Simulation summary

According to r²SCAN, an In atom (bonded to 5 O and 1 H; to 5 O without the defect; 1.98 Å from the defect) at interstitial H (charge -1; as H on metal; nearest metals Zn at 1.7 Å, In at 2.0 Å, In at 2.6 Å, Zn at 3.0 Å and Ga at 3.1 Å) in a-In–Ga–Zn–O with cation ratio In:Ga:Zn = 1:2:1 (remark: not checked against measurements; a learned potential made the glass; usually not the lowest form at this charge; without the cell's charged background, about 0.2 eV higher per unit of positive charge; with the core hole its sign may differ) has an initial-state contribution to the In 1s binding energy shift from the average over In atoms in the defect-free film of 0.46 eV and an initial-state In 1s core-level binding energy shift relative to the same atom in the defect-free structure of 0.11 eV.
According to HSE06 on r2SCAN+rVV10 geometries, Hf$_{0.5}$Zr$_{0.5}$O$_2$:Sc (Pca2₁, 6.25% cation-site substitution, 1.56% of O sites vacant for charge balance) ((111) film at -3% biaxial strain, one quasi-random Hf15Zr15Sc2O63 cell, lowest unconstrained path found for polarization reversal in 32 formula units) (remark: not checked against measurements; the path passes a structure below both polar states; its saddle is one of uniform reversal) has an energy barrier for polarization reversal of 8.1 meV per formula unit.
According to optB88-vdW//rev-vdW-DF2, CHNH$_2$* dissociation into NH$_2$* and CH* on Pt(111) (remark: not checked against measurements) has a ΔE$_r$ (each adsorbed species calculated separately) of -0.05 eV.
According to HSE06, molybdenum at a substitutional site (Mo$_{\mathrm{Si}}$) in c-Si (charge -1, spin 1/2, about D2d symmetry, nucleus: Si with 4 Si at 2.35 to 2.36 Å, 4.51 Å from the atom with the most spin, mean of 8 alike) has a net spin within the atom's Voronoi cell of 0.000 electrons.
At the transition-state theory on rev-vdW-DF2//r2SCAN+rVV10 level, the reaction Ru(dmbd)(CO)3 → C9H9O3Ru* + H* (dissociative adsorption; dmbd = 2,3-dimethylbutadiene) on bare Ru(0001) (1.01 nm² cell) (remark: r2SCAN+rVV10 missed its lab check on barriers; a lower path may exist) shows a log10 of the rate coefficient in s⁻¹ for crossing the barrier out of the adsorbed state at 100 °C of -2.3, a log10 of the rate coefficient in s⁻¹ for crossing the barrier out of the adsorbed state at 200 °C of 0.9, a log10 of the rate coefficient in s⁻¹ for crossing the barrier out of the adsorbed state at 300 °C of 3.0 and a log10 of the rate coefficient in s⁻¹ for crossing the barrier out of the adsorbed state at 400 °C of 4.6.
At the RPBE ΔSCF on r2SCAN+rVV10 geometries level, a surface Ru atom (bonded to 6 Al and 4 Ru, and to N of the adsorbate; 0.1 Å above the adsorbate-free surface's top heavy atom) beside intact adsorbed aniline on bare RuAl(110) (coverage 1.00 per nm²) (remark: its lab check passed, but had no case like this) shows a ΔBE(Ru 3d5/2) vs. the substrate peak of 0.11 eV.
According to rev-vdW-DF2, one Mo atom on free-standing monolayer 1H-TaS2 with one Ta vacancy (where it lands, in a periodic sheet of 47 atoms) has a Φ (atom side) of 6.10 eV.
At the LAK on r2SCAN geometries level, a Ga atom (with a share of the trapped electrons; neighbours O at 1.88, 1.92 and 2.02 Å; nearest metal Ga at 2.48 Å; 2.39 Å from the defect) at interstitial H (charge -1; as a hydroxyl; nearest metals Ga at 2.4 Å, Ga at 2.4 Å, In at 2.5 Å, In at 2.6 Å and Ga at 3.0 Å) in amorphous ternary oxide containing indium and gallium in a mole ratio of 1 to 5 (remark: such values missed their lab check; a learned potential made the glass; metals trap two of the electrons, and in HSE06 such forms are almost never as stable as charge +1) shows a C_Q (e²qQ/h) of ⁷¹Ga of -25.1 MHz and an EFG asymmetry parameter η of 0.84.
According to PW6B95-D3(BJ)//ωB97X-D3(BJ), the gas-phase protolysis Ir(MeCp)(chd) + CH3OH → Ir(CH3O)(chd) + MeCpH (MeCpH: 1-methylcyclopentadiene, chd: 1,3-cyclohexadiene) (remark: the same calculation in ωB97M-V missed its lab check on activation energies; the saddle lies below the separated products) has an activation enthalpy at 298 K relative to the separated reactants on the singlet surface of 147.3 kJ/mol.
According to HSE06 (relaxed in HSE06), the O-site N dopant in a-InGaZnO$_4$ (at an O site originally bonded to Zn at 1.91 Å, In at 2.09 Å, In at 2.18 Å, In at 2.27 Å) (remark: a learned potential made the glass; not checked against measurements, and a related check on crystals missed; the RPA puts such levels lower in energy; one site in one model) has a trap depth E$_c$ − E$_t$ (1-/1+) of 1.51 eV.
According to transition-state theory on r2SCAN+rVV10, one triplet O2 molecule in SiBCN (amorphous, 8 at% H, model formula Si$_{28}$B$_{24}$N$_{54}$C$_8$H$_{10}$) (at one cell's bottleneck, in a ring of 5 Si, 4 B, 1 C and 8 N atoms, centred 1.67 Å from the nearest atom of the undisturbed glass, closest contact O to H 1.85 Å) (remark: not checked against measurements; the glass is a bond-switching model; the search can miss sites where the gas takes an electron or reacts; may hold only below about 10^5 Pa; for the intact gas, which may also react with the glass; another electronic state may be lower; uncertain by an order of magnitude or more; a real film may be far more permeable) has a base-10 logarithm of the gas permeability of that cell in mol/(m·s·Pa) at 25 °C in the dilute limit of -20.7.
At the TASK level, an O vacancy with added H near the interface of Al2O3 on Si(001) (0.2 Å into the amorphous Al2O3 from interface 1, the upper (001) face of Si against Al2O3) (remark: one site in one model; a metastable level in HSE06; its depth differs with its charge; the same calculation in HSE06 missed its lab check) shows an E$_t$ − E$_v$ (0/-1), Si of 0.52 eV.
At the HSE06//r2SCAN+rVV10 level, the reaction NH2(surface) + HBr(g) → Br(surface) + NH3(g) on restructured amorphous Si$_3$N$_4$ surface bearing NH$_2$ and NH following exchange of 2.6 NH$_2$ per nm² for bromine (1.16 nm² cell) (remark: not checked against measurements; its edge-sharing tetrahedra may be unusually reactive; one patch of a glass that a learned potential made) shows a mean differential reaction energy over the range from zero to this coverage of -0.32 eV and a coverage-averaged reaction energy, 1.7 nm⁻² → this coverage of -0.16 eV.
At the r2SCAN with half a core hole level, an O atom (neighbours In at 2.06 Å (which has 6 O), In at 2.07 Å (5 O), Zn at 2.25 Å (5 O), In at 2.27 Å (6 O)) in a-In–Ga–Zn–O with cation ratio In:Ga:Zn = 5:1:6 (defect-free, quenched sample 1, 1 eV broadening, energy scale calibrated to ZnO's measured peak) (remark: not checked against measurements; a learned potential made the glass) shows a cross section at the 1st of 2 maxima in the O K-edge NEXAFS spectrum of 0.98 Mb and a cross section at the 2nd of 2 maxima in the O K-edge NEXAFS of 1.27 Mb.
At the r2SCAN on r2SCAN+rVV10 geometries level, a C atom (bonded to 3 H and C; C-C 1.52 Å) of intact adsorbed ZnEt2 on clean Mo(110) (coverage 0.89 per nm²) (remark: at best metastable, as a reacted form is lower) shows a ground-state Bader charge of C of -0.04 e, a net Bader charge of the core-ionized carbon atom, core-hole charge included of -1.12 e and a Bader electrons gained by the adsorbate upon core-hole creation (overestimates the charge transfer) of 0.55.
At the r2SCAN-D4//ωB97X-D3(BJ) level, gaseous Cr(CO)2 (name: dicarbonylchromium) (remark: not checked against measurements; lacks the spin-orbit correction) shows a vertical electron affinity of 0.88 eV.